Li4MgGa2 (R-3m) by r²SCAN -> shear modulus 20.9 GPa, Young's modulus 51.3 GPa
MoC (Pm-3m, No. 221) by r²SCAN -> shear modulus 121 GPa, Young's modulus 315 GPa
ZrTaMn<sub>2</sub>Ni<sub>4</sub>Sb<sub>4</sub> (I-4, No. 82) by r²SCAN -> shear modulus 65 GPa, Young's modulus 166 GPa
Pb2TeSe (R-3m) by r2SCAN+rVV10 -> shear modulus 29 GPa, Young's modulus 72 GPa
KMn<sub>2</sub>FeO<sub>6</sub> (Cmcm, No. 63) by r2SCAN+U -> shear modulus 35 GPa, Young's modulus 90 GPa
Fe<sub>7</sub>Te<sub>6</sub> (Cmm2, No. 35) by r²SCAN -> shear modulus 19 GPa, Young's modulus 47 GPa
FeZnGaGe (P4<sub>2</sub>nm, No. 102) by r²SCAN -> shear modulus 67 GPa, Young's modulus 161 GPa
Ag<sub>2</sub>PdPtS<sub>4</sub> (Pbam, No. 55) by r²SCAN -> shear modulus 24 GPa, Young's modulus 66 GPa
Zn<sub>2</sub>AsP (Pca2<sub>1</sub>, No. 29) by r²SCAN -> shear modulus 49 GPa, Young's modulus 123 GPa
Sc<sub>11</sub>Nb<sub>3</sub>O<sub>24</sub> (P1, No. 1) by r²SCAN -> shear modulus 81 GPa, Young's modulus 212 GPa
GaBi<sub>3</sub> (R-3m, No. 166) by r2SCAN+rVV10 -> shear modulus 19 GPa, Young's modulus 51 GPa
TiW6Re3 (P4/mmm) by r²SCAN -> shear modulus 161 GPa, Young's modulus 413 GPa
Mg<sub>2</sub>HgAs<sub>2</sub> (I4<sub>1</sub>/acd, No. 142) by r²SCAN -> shear modulus 21 GPa, Young's modulus 56 GPa
Ti<sub>3</sub>Cu<sub>5</sub>ZnIn (R3m, No. 160) by r²SCAN -> shear modulus 52 GPa, Young's modulus 139 GPa
Ba2MgUO6 (Fm-3m) by r²SCAN -> shear modulus 62 GPa, Young's modulus 158 GPa
Tl2Si2O5 (Fm-3) by r²SCAN -> shear modulus 12 GPa, Young's modulus 32 GPa